First-principles data

| Formula | Space group | Case | Functional | Mean nearest-neighbour distance [Å] | Tl-site bond length averaged over the 6 nearest neighbours [Å] |
|---|---|---|---|---|---|
| ordered TlCl0.5I0.5 | R-3m | using the K2ClI cell parameters | DFT (LDA) | 3.165 | 3.231 |